First-principles data

ScHfAs in P4/nmm was studied in PET-OMAD-S (machine-learned potential), where its shear modulus (Hill average) equals 46.03 GPa, its Young's modulus (Hill average) equals 119.7 GPa, its elastic constant C11 equals 129.0 GPa, its elastic constant C12 equals 94.83 GPa, its elastic constant C13 equals 62.39 GPa and its elastic constant C33 equals 205.7 GPa.